First-principles data

the Hf-Zr-Cu compound HfZrCu [No. 123] was studied in r2SCAN meta-GGA, where its reflectance (450 nm) equals 62 %, its reflectance (550 nm) equals 52 %, its reflectance (633 nm) equals 55 % and its reflectance (650 nm) equals 56 %.

PrNiB₄ (praseodymium nickel boride) [No. 139] was studied in r2SCAN meta-GGA, where its reflectance (450 nm) equals 39 %, its reflectance (550 nm) equals 45 %, its reflectance (633 nm) equals 47 % and its reflectance (650 nm) equals 47 %.